Computed values

amorphous In-Ga-Zn oxide (In:Ga:Zn = 2:3:1), Zn atom (bonded to 4 O; 3.04 Å from the defect) at interstitial H (charge -1; as H on metal; nearest metals Ga at 1.6 Å, In at 2.2 Å, Ga at 3.0 Å, Zn at 3.0 Å and Ga at 3.3 Å) | r2SCAN meta-GGA (remark: not checked against measurements; a learned potential made the glass; usually not the lowest form at this charge; includes a lasting rearrangement of the glass; without the cell's charged background, about 0.2 eV higher per unit of positive charge; with the core hole its sign may differ) | ΔE_B(Zn 1s, initial state) with respect to the pristine-film Zn average: 0.04 eV | Zn 1s binding energy shift without final-state effects, relative to the same atom in the absence of the defect: -0.24 eV
amorphous In-Ga-Zn-O (In:Ga:Zn = 1:3:6), Zn atom (bonded to 4 O; 2.81 Å from the defect) at interstitial H (charge -1; as a hydroxyl; nearest metals Ga at 2.3 Å, Zn at 2.4 Å, Zn at 2.7 Å, Zn at 2.8 Å and In at 3.0 Å) | r2SCAN meta-GGA (remark: not checked against measurements; a learned potential made the glass; metals trap two of the electrons, and in HSE06 such forms are almost never as stable as charge +1; without the cell's charged background, about 0.2 eV higher per unit of positive charge; with the core hole its sign may differ) | ΔE_B(Zn 1s, initial state) with respect to the pristine-film Zn average: -0.24 eV | Zn 1s binding energy shift without final-state effects, relative to the same atom in the absence of the defect: 0.61 eV
amorphous InGaZnO4, Zn atom (bonded to 4 O; 3.12 Å from the defect) at an O vacancy (charge 0; the missing O was bonded to 2 In and 1 Zn; nearest metals Zn at 1.7 Å, In at 1.8 Å, In at 2.2 Å, Zn at 2.7 Å and Zn at 3.1 Å) | r2SCAN meta-GGA (remark: not checked against measurements; a learned potential made the glass; with the core hole its sign may differ) | ΔE_B(Zn 1s, initial state) with respect to the pristine-film Zn average: -0.28 eV | Zn 1s binding energy shift without final-state effects, relative to the same atom in the absence of the defect: 0.07 eV
amorphous In-Ga-Zn oxide (In:Ga:Zn = 3:1:1), Zn atom (bonded to 3 O and 1 H; to 4 O without the defect; 1.75 Å from the defect) at interstitial H (charge -1; as H on metal; nearest metals Zn at 1.6 Å, Zn at 1.7 Å, In at 2.6 Å, In at 2.7 Å and In at 3.5 Å) | r2SCAN meta-GGA (remark: not checked against measurements; a learned potential made the glass; usually not the lowest form at this charge; includes a lasting rearrangement of the glass; without the cell's charged background, about 0.2 eV higher per unit of positive charge; with the core hole its sign may differ) | ΔE_B(Zn 1s, initial state) with respect to the pristine-film Zn average: 0.20 eV | Zn 1s binding energy shift without final-state effects, relative to the same atom in the absence of the defect: 0.25 eV
amorphous In-Ga-Zn-O (In:Ga:Zn = 1:1:4), Zn atom (bonded to 4 O; 3.89 Å from the defect) at an O vacancy (charge +2; the missing O was bonded to 1 In and 3 Zn; nearest metals Zn at 2.0 Å, Zn at 2.3 Å, In at 2.4 Å, Zn at 2.6 Å and Zn at 3.3 Å) | r2SCAN meta-GGA (remark: not checked against measurements; a learned potential made the glass; without the cell's charged background, about 0.2 eV higher per unit of positive charge; with the core hole its sign may differ) | ΔE_B(Zn 1s, initial state) with respect to the pristine-film Zn average: 0.20 eV | Zn 1s binding energy shift without final-state effects, relative to the same atom in the absence of the defect: 0.17 eV
amorphous In-Ga-Zn oxide (In:Ga:Zn = 5:1:3), Zn atom (bonded to 5 O; to 6 O without the defect; 3.69 Å from the defect) at interstitial H (charge -1; as a hydroxyl; nearest metals In at 2.5 Å, In at 2.6 Å, In at 2.6 Å, In at 2.7 Å and Zn at 3.4 Å) | r2SCAN meta-GGA (remark: not checked against measurements; a learned potential made the glass; it may ionize in a larger cell; metals trap two of the electrons, and in HSE06 such forms are almost never as stable as charge +1; includes a lasting rearrangement of the glass; without the cell's charged background, about 0.2 eV higher per unit of positive charge; with the core hole its sign may differ) | ΔE_B(Zn 1s, initial state) with respect to the pristine-film Zn average: 0.44 eV | Zn 1s binding energy shift without final-state effects, relative to the same atom in the absence of the defect: 0.86 eV
In-Zn-O in the amorphous phase (In:Zn at. ratio 1:1), Zn atom (neighbours O at 1.97, 1.99, 2.04 and 2.11 Å; nearest metal In at 3.13 Å; 3.66 Å from the defect) at an O vacancy (charge +2; the missing O was bonded to 3 In; nearest metals In at 1.9 Å, In at 2.1 Å, In at 2.6 Å, Zn at 2.9 Å and Zn at 3.3 Å) | r2SCAN meta-GGA (remark: not checked against measurements; a learned potential made the glass; without the cell's charged background, about 0.2 eV higher per unit of positive charge; with the core hole its sign may differ) | ΔE_B(Zn 1s, initial state) with respect to the pristine-film Zn average: 0.56 eV | Zn 1s binding energy shift without final-state effects, relative to the same atom in the absence of the defect: 0.39 eV
amorphous In-Ga-Zn oxide (In:Ga:Zn = 5:1:6), Zn atom (bonded to 4 O; 3.18 Å from the defect) at interstitial H (charge -1; as a hydroxyl; nearest metals In at 2.5 Å, In at 2.6 Å, Zn at 2.6 Å, Zn at 2.7 Å and In at 2.9 Å) | r2SCAN meta-GGA (remark: not checked against measurements; a learned potential made the glass; it may ionize in a larger cell; metals trap two of the electrons, and in HSE06 such forms are almost never as stable as charge +1; includes a lasting rearrangement of the glass; without the cell's charged background, about 0.2 eV higher per unit of positive charge; with the core hole its sign may differ) | ΔE_B(Zn 1s, initial state) with respect to the pristine-film Zn average: -0.02 eV | Zn 1s binding energy shift without final-state effects, relative to the same atom in the absence of the defect: -0.24 eV
amorphous In-Ga-Zn-O (In:Ga:Zn = 4:2:3), Zn atom (neighbours O at 1.94, 2.06 and 2.08 Å; H at 1.63 Å; nearest metal In at 3.13 Å; 1.63 Å from the defect) at interstitial H (charge -1; as H on metal; nearest metals Zn at 1.6 Å, In at 1.9 Å, In at 2.4 Å, In at 3.1 Å and In at 3.2 Å) | r2SCAN meta-GGA (remark: not checked against measurements; a learned potential made the glass; usually not the lowest form at this charge; includes a lasting rearrangement of the glass; without the cell's charged background, about 0.2 eV higher per unit of positive charge; with the core hole its sign may differ) | ΔE_B(Zn 1s, initial state) with respect to the pristine-film Zn average: 0.45 eV | Zn 1s binding energy shift without final-state effects, relative to the same atom in the absence of the defect: 0.56 eV
Ga-Zn-O in the amorphous phase (Ga:Zn at. ratio 1:2), Zn atom (bonded to 4 O; 2.72 Å from the defect) at interstitial H (charge +1; as a hydroxyl; nearest metals Zn at 2.5 Å, Zn at 2.5 Å, Zn at 2.7 Å, Zn at 2.9 Å and Zn at 3.2 Å) | r2SCAN meta-GGA (remark: not checked against measurements; a learned potential made the glass; includes a lasting rearrangement of the glass; without the cell's charged background, about 0.2 eV higher per unit of positive charge; with the core hole its sign may differ) | ΔE_B(Zn 1s, initial state) with respect to the pristine-film Zn average: -0.24 eV | Zn 1s binding energy shift without final-state effects, relative to the same atom in the absence of the defect: 0.16 eV
amorphous In-Ga-Zn-O (In:Ga:Zn = 1:1:2), Zn atom (bonded to 4 O; 3.57 Å from the defect) at an O vacancy (charge 0; the missing O was bonded to 1 Ga and 2 Zn; nearest metals Ga at 1.5 Å, Zn at 1.6 Å, Zn at 2.0 Å, Zn at 3.5 Å and Zn at 3.6 Å) | r2SCAN meta-GGA (remark: not checked against measurements; a learned potential made the glass; with the core hole its sign may differ) | ΔE_B(Zn 1s, initial state) with respect to the pristine-film Zn average: 0.20 eV | Zn 1s binding energy shift without final-state effects, relative to the same atom in the absence of the defect: -0.04 eV
amorphous In-Zn oxide (In:Zn = 1:3), Zn atom (bonded to 4 O; 3.68 Å from the defect) at interstitial H (charge -1; as H on metal; nearest metals Zn at 1.8 Å, Zn at 1.9 Å, In at 2.1 Å, Zn at 2.9 Å and Zn at 3.0 Å) | r2SCAN meta-GGA (remark: not checked against measurements; a learned potential made the glass; usually not the lowest form at this charge; without the cell's charged background, about 0.2 eV higher per unit of positive charge; with the core hole its sign may differ) | ΔE_B(Zn 1s, initial state) with respect to the pristine-film Zn average: 0.21 eV | Zn 1s binding energy shift without final-state effects, relative to the same atom in the absence of the defect: -0.04 eV